monoclinic InSb5Zn2 (1 1 0) surface (space group #8) / RPBE (remark: perhaps lowered by a distortion) / E_surf: 0.2 J m⁻²
orthorhombic Al9Mg3Ni2 (0 0 1) surface (space group #71), no spin / r2SCAN+rVV10 / E_surf: 1.1 J m⁻²
tetragonal GeHfV (1 1 0) surface (space group #139) / DFT (r2SCAN) / E_surf: 2.1 J m⁻²
Sr3Mg2O5 (space group Immm), (103) surface / DFT (r2SCAN) (remark: may be polar) / E_surf: 1.0 J m⁻²
monoclinic N2STe2Y4 (3 1 -2) surface (space group #12) / r2SCAN+rVV10 / E_surf: 0.8 J m⁻²
triclinic OSe3Te (0 1 -2) surface (space group #1) / r2SCAN+rVV10 (remark: may be polar) / E_surf: 0.4 J m⁻²
tetragonal AuRh (1 0 1) surface (space group #123) / r2SCAN+rVV10 / E_surf: 1.7 J m⁻²
ErAsSe (space group Pnma), (100) surface / DFT (r2SCAN) / E_surf: 0.4 J m⁻²